InGaZnO4 in a low-density amorphous state at 5.24 g/cm³, In atom (with a share of the trapped electrons; neighbours O at 2.10, 2.20 and 2.29 Å; nearest metal In at 2.74 Å; 4.5 Å from the defect) at interstitial H (charge -1; as a hydroxyl; nearest metals Zn at 2.6 Å, In at 2.7 Å, In at 2.7 Å, Ga at 3.0 Å and Ga at 3.3 Å) / HSE06 on r2SCAN geometries (remark: such values missed their lab check, which had only other elements; a learned potential made the glass; metals trap two of the electrons, and in HSE06 such forms are almost never as stable as charge +1; includes a lasting rearrangement of the glass) / C_Q(¹¹⁵In) -452 MHz / η (EFG) 0.24